Simulation summary

reaction RuO(dmbd)* → RuO* + dmbd* on Ru(10-15), dmbd: 2,3-dimethylbutadiene
functional: harmonic transition-state theory on RPBE//rev-vdW-DF2
log10(k_1/s⁻¹), forward step, T = 200 °C: 10.1
log10(k_1/s⁻¹), forward step, T = 300 °C: 10.6
log10(k_1/s⁻¹), forward step, T = 400 °C: 11.0
log10 k_b (s⁻¹ per site, unit coverages) at 300 °C: 4.2

Ta2C (space group P-3m1), dissolved Ru, rich limits set by the pure elements or spontaneous vacancies, ignoring other compounds
functional: optB86b-vdW on r2SCAN geometries
remark: the same calculation in r2SCAN missed its lab check; this route is in doubt
Ta-rich equilibrium activation enthalpy of diffusion via V_Ta, with its most stable site as the zero of energy: 7.90 eV
equilibrium activation energy Q for diffusion via Ta vacancies in the C-rich limit, measured from its lowest-energy site: 6.90 eV

gaseous SiHClBrI, name: bromochloroiodosilane
functional: ωB97X-D3(BJ)
Si–H interatomic distance: 1.467 angstrom
Si–Cl interatomic distance: 2.032 angstrom
Si–Br interatomic distance: 2.191 angstrom
Si–I interatomic distance: 2.396 angstrom
Br-Si-Cl bond angle: 109 deg
Br-Si-H bond angle: 109 deg

P-substituted 4H-SiC (P63mc, 2.08% of Si atoms replaced, dopant density 1.0×10²¹ cm⁻³), periodic array of neutral dopants, site beside 4 C (quasi-cubic), at the undoped r2SCAN lattice, site symmetry 3m, no spin-orbit coupling
functional: HSE06 on r2SCAN geometries
remark: not checked against measurements; another form is close in energy, and other methods may prefer it
ε_F − ε_c for the undoped host with a jellium background at matched electron concentration: 0.334 eV

gas-phase dissociative electron attachment e⁻ + Nb(NtBu)(NEt2)2 → Nb(NtBu)(NEt2)⁻ + NEt2
functional: B2GP-PLYP-D3(BJ)//ωB97X-D3(BJ)
remark: not checked against measurements; a ground state's spin is unsure
reaction threshold energy from thermochemistry at 0 K: 3.48 eV

GaN (space group P63mc), wurtzite structure, in tension along [10-11], other stresses relaxed
functional: r²SCAN
E (small strain): 259 GPa

bare RuAl(110), Cl atom (bonded to Mo, and to Ru of the surface; one of 4 alike) of intact adsorbed MoCl5, coverage 1.00 per nm²
functional: r2SCAN on r2SCAN+rVV10 geometries
remark: at best metastable, as a reacted form is lower
ground-state Bader charge of Cl: -0.49 e
Q_Bader of Cl (final state, incl. core-hole charge): -0.01 e
number of electrons gained by the adsorbate on core-hole formation from Bader analysis, which overestimates the charge transfer: 0.70

bare Si(100), with buckled dimers (p(2×2)), reaction AlMe3 → AlMe2* + Me* (dissociative adsorption), 1.18 nm² cell
functional: r2SCAN+rVV10
remark: this method missed its lab check on barriers; no saddle was found
activation barrier (from the start of the path): 0.00 eV

fluorite-type CoSi2 (space group Fm-3m), vacancy-assisted diffusion of substitutional Ti on Co sites, path: the lowest for long-range travel
functional: RPBE
remark: not checked against measurements
activation energy for migration: 2.62 eV
ΔV_m (> 0 if the migration barrier rises under compression): 6.9 Å^3
lowest slope of migration energy vs. tensile biaxial strain in the (001) plane among hop orientations: -185 meV/%
dE_m/dε for in-plane biaxial strain, (001) plane (ε > 0 in tension, max. over orientations): 65 meV/%
(∂E_m/∂ε)_min over orientations, uniaxial stress along [100], tension positive: -91 meV/%
max. dE_m/dε over orientations (uniaxial stress ∥ [100], tensile ε > 0): 63 meV/%

Sc-doped GaN in the planar-constrained layered hexagonal phase (25% cation substitution, dopants sequentially filling neighboring (0001) planes), stress-free, Ga36Sc12N48 cell
functional: LDA
remark: not checked against measurements
total energy difference with respect to the wurtzite phase: 299.2 meV per formula unit

clean (110) surface of tungsten, band of the in-plane vibration of H bonded to three W (mixed with the up-and-down vibration of H bonded to three W; the higher in wavenumber of 2 such; one mode per cell) at the reacting site before the step Cl* + H* → HCl (earlier: HCl dissociates at a bond to H), 1.1 nm² cell
functional: r2SCAN+rVV10
remark: such values missed their lab check in r2SCAN+rVV10
ν̃_harm: 901 1/cm
vibrational wavenumber in the harmonic approximation with hydrogen exchanged for deuterium: 638 1/cm

Ga-Zn-O in the amorphous phase (Ga:Zn at. ratio 1:2), O vacancy holding one H (charge 0; as H on metal; the missing O was bonded to 2 Ga and 2 Zn; nearest metals Ga at 1.8 Å, Zn at 2.6 Å, Zn at 2.8 Å, Zn at 3.3 Å and Ga at 3.4 Å)
functional: LAK on r2SCAN geometries
remark: not checked against measurements; a learned potential made the glass; this form is never the stable one in HSE06
square root of the second central moment of the full EPR spectrum due to In, Ga and H hyperfine interactions: 59.2 mT
square root of the second central moment of the full EPR spectrum due to In, Ga and H hyperfine interactions without the nucleus contributing most: 0.4 mT
participation ratio (PR) of the spin density as a fraction of a roughly 160-atom cell: 0.048

In-Zn-O in the amorphous phase (In:Zn at. ratio 5:1), In atom (neighbours O at 2.10, 2.15, 2.18 and 2.19 Å; nearest metal In at 3.15 Å; 2.02 Å from the defect) with the most spin in its sphere at an O vacancy (charge +1; the missing O was bonded to 3 In; nearest metals In at 2.0 Å, In at 2.0 Å, In at 2.3 Å, Zn at 3.4 Å and Zn at 3.5 Å)
functional: LAK on r2SCAN geometries
remark: a learned potential made the glass; it may ionize in a larger cell; this form is never the stable one in HSE06
atomic s spin population ρ_s in the PAW sphere: 0.100 electrons
p-electron spin moment of the atom within its PAW sphere: 0.067 electrons
d contribution to the atomic spin moment inside the PAW sphere: 0.000 electrons

clean (100) facet of the cubic polymorph of TaN (distorted structure), surface Ta atom (bonded to 5 N, and to Si of the adsorbate; 0.6 Å below the adsorbate-free surface's top heavy atom) beside reacted SiMe3Cl (split into C3H9Si (on Ta) and Cl (on Ta)), coverage 0.65 per nm²
functional: r2SCAN+rVV10
remark: the thin slab distorts; the surface is metastable, as it has a lower form; other products may be lower
smallest bonded Ta–N distance: 2.15 angstrom
maximum Ta–N bond length: 2.32 angstrom
Ta–Si bond length to the adsorbate: 2.64 angstrom

layer of adsorbed Cl atoms on Si-terminated ZrSi2(021) (c < a < b setting), 0.92 nm² cell
functional: RPBE//rev-vdW-DF2
remark: not checked against measurements; the surface itself rearranges
adsorbate formation energy averaged over the layer, 8.7 nm⁻², with the chemical potential set by Cl2(g): -1.65 eV

gas-phase dissociative ionization e⁻ + BMe2(OH2) → BMe(OH2)⁺ + CH3 + 2 e⁻
functional: PBE0-D3(BJ)//ωB97X-D3(BJ)
remark: not checked against measurements
reaction threshold energy from thermochemistry at 0 K: 9.60 eV